crystal & symmetry & method & result \\
\hline
C₁₅H₁₇AgN₂O₂S & P1̄, No. 2 & r2SCAN+rVV10 shifted to the HSE06 gap & refractive index at 589 nm (at 42° from c) 1.66; refractive index at 589 nm (at 58° from a) 1.87; refractive index at 589 nm (at 38° from a) 1.90 \\
LiInNpBr6 & P-31c & r2SCAN+rVV10 shifted to the HSE06 gap & refractive index at 589 nm (across c) 1.65; refractive index at 589 nm (along c) 1.52 \\
HoDyRb₂Te₄ & P2/m, No. 10 & r2SCAN+rVV10 shifted to the HSE06 gap & refractive index at 589 nm (perpendicular to the ab plane) 2.58; refractive index at 589 nm (along a) 2.86; refractive index at 589 nm (along b) 2.86 \\
HgCrIO6 & P312 & r2SCAN shifted to the HSE06 gap & refractive index at 589 nm (across c) 2.34; refractive index at 589 nm (along c) 2.14 \\
Ra₂OIF & C2/m, No. 12 & r2SCAN+rVV10 shifted to the HSE06 gap & refractive index at 589 nm (at 16° from a) 1.86; refractive index at 589 nm (at 46° from c) 1.89; refractive index at 589 nm (along b) 1.89 \\
MgTeO3 & Pnma & r2SCAN shifted to the HSE06 gap & refractive index at 589 nm (along a) 1.95; refractive index at 589 nm (along b) 2.03; refractive index at 589 nm (along c) 1.96 \\
ZrCuI₆ & C2, No. 5 & r2SCAN+rVV10 shifted to the HSE06 gap & refractive index at 589 nm (at 28° from c) 2.10; refractive index at 589 nm (at 17° from a) 2.12; refractive index at 589 nm (along b) 2.30 \\
CaPH & P2₁/m, No. 11 & r2SCAN shifted to the HSE06 gap & refractive index at 589 nm (at 41° from a) 2.73; refractive index at 589 nm (along b) 2.82; refractive index at 589 nm (at 34° from c) 2.84 \\